t-HfO2 (101) slab in vacuum (P42/nmc, 6 cation layers), indices referred to a 3.6 × 3.6 × 5.2 Å cell, clean surfaces, 1 Ca substituting for Hf and 1 O vacancy per 45 Å² surface cell, dopants in the top cation layer by LDA on r2SCAN+rVV10 geometries (remark: not checked against measurements; includes the doped film's leaving its phase) -> solution energy (taking up rock-salt CaO and giving off monoclinic HfO2) -2.068 eV per Ca, E_vac offset change vs. undoped film (dopant-side face − far face) 1.41 eV
cubic MgO (100) slab model (rock salt, Fm-3m, 7 cation layers, no substrate), 3×3 cell, bare, doped with 1 Ca for Mg per 79 Å² cell, dopants in the second cation layer by r2SCAN+rVV10 (remark: not checked against measurements) -> solution energy (taking up rock-salt CaO and giving off rock-salt MgO) 1.071 eV per Ca, E_vac offset change vs. undoped film (dopant-side face − far face) 0.03 eV